Simulation summary

formula & symmetry & method & formation energy [eV per atom] \\
\hline
Zn$_{4}$RbSb$_{3}$ & P4/mmm & r²SCAN+rVV10 & -0.20 \\